DFT results

Q: What does r2SCAN+U give for the barium copper magnesium oxide Ba7Cu24MgO32 in Cm?
A: The largest site-resolved magnetic moment is 0.63 μB and the spontaneous magnetization is 0.00 T.